First-principles data

Crystal & Space group & System & Theory & Remark & Result \\
\hline
Zn$_{3}$Sn$_{2}$S$_{3}$Se$_{2}$ & No. 160 & at 2 GPa & GGA-PBEsol & doubtful: differences from other cells or methods may come from unequal k-meshes, smearings or other settings & lowest optical-branch frequency at the BZ center (negative for an imaginary mode) 23.61 cm^-1 \\
Tl$_{3}$In$_{2}$I$_{5}$ & No. 12 & - & GGA-PBEsol & - & G$_{Hill}$ 7.30 GPa; Young's modulus (Voigt–Reuss–Hill average) 19.30 GPa; VRH Poisson's ratio 0.321; longitudinal wave speed c$_{L}$ in a polycrystal 2.132 km/s; polycrystalline shear wave velocity 1.094 km/s \\
La6As2PSb3 & C2/m & - & HSE & - & theoretical band gap E$_{g}$ 0.0 eV \\
Ba$_{2}$Y$_{2}$AgAuSe$_{2}$Te$_{4}$ & No. 38 & - & GGA-PBEsol & - & lowest optical-branch frequency at the BZ center (negative for an imaginary mode) 17.74 cm^-1 \\
Zr$_{3}$Ti$_{3}$Te$_{4}$ & No. 38 & +2% uniaxial strain along [100], other dimensions held & r2SCAN+D3(BJ) & - & nearest-neighbor distance averaged over all atoms 2.859 Å; minimum first-shell distance around Ti 2.828 Å; longest Ti–X distance (X = first-shell neighbor) 3.647 Å \\
PbTiSe3 & P-1 & - & r²SCAN & - & ΔH$_{f}$ -0.9 eV per atom \\
BaCaZnBi$_{2}$ & No. 36 & +1.5% biaxial strain in the (001) plane & PET-OMAD-S+D3(BJ) (machine-learned potential) & - & atomic volume 31 Å³/atom \\
Zr$_{2}$As & No. 139 & -1% uniaxial strain along [001] & GGA-PBEsol & - & density of states within about 0.2 eV of the Fermi energy 0.592 states/eV per atom; energy relative to the unstrained structure 1.240 meV per atom; tension-positive uniaxial stress -2.307 GPa \\
MnZn$_{3}$Te$_{4}$ & No. 111 & -1.6% biaxial strain in the (110) plane & LDA & - & total magnetic moment per atom 0.0 μB per atom \\
LaYO$_{3}$ & No. 164 & at 5 GPa & GGA-PBEsol & - & lowest optical-branch frequency at the BZ center (negative for an imaginary mode) 80.98 cm^-1; isotropic average of the lattice thermal conductivity tensor at room temperature 5.264 W/(m K); phonon thermal conductivity κ$_{ph}$ in the plane normal to c at room temperature 5.181 W/(m K); lattice thermal conductivity parallel to c (300 K) 5.429 W/(m K); mean κ$_{lat}$ of the monoisotopic crystal at room temperature 5.265 W/(m K) \\
HgZn3Se4 & P3m1 & - & GGA-PBEsol & - & atomic volume 24 Å³/atom \\
PtTe & No. 166 & -1.2% uniaxial strain along [1-100] & LDA (VWN) & - & density of states within about 0.2 eV of the Fermi energy 0.470 states/eV per atom; avg. Fermi velocity v$_{F}$ 7.882 10⁵ m/s \\
W$_{2}$TiSi$_{2}$C$_{5}$ & No. 160 & +3% uniaxial strain along [0001], other dimensions held & PET-MAD-S 1.6 (machine-learned potential) & - & lowest optical-branch frequency at the BZ center (negative for an imaginary mode) 58.35 cm^-1 \\
Ti$_{4}$Ru$_{3}$Ag & No. 47 & - & r²SCAN & - & atomic volume 15 Å³/atom \\
Rb2Mg2AsSb & P4mm & - & PET-OMat-S (machine-learned potential) & - & ΔH$_{f}$ -0.6 eV per atom \\
Zr$_{3}$Co$_{4}$Ge$_{4}$ & No. 71 & -2.4% biaxial strain in the (001) plane & r²SCAN & - & density of states within about 0.4 eV of the Fermi energy 0.633 states/eV per atom; energy relative to the unstrained structure 19.67 meV per atom; mean biaxial stress (tension positive) -9.388 GPa \\